Computed values

crystal	space group	case	theory	work function [eV]
MgTaPt2	-	(110) slab, thickness ≈ 12 Å, Zn substituted for the outermost Mg	r²SCAN	4.75
BaTiRhP2	I-4m2	(100) surface, 3.9 Å film	r²SCAN	3.67
TiSTe	P2/m	sheet, 2 layers	rMS-RPBEl	4.95
B19 MoRh	Pmma, no. 51	(100) surface plane, 8.8 Å thick film	HSE03	4.56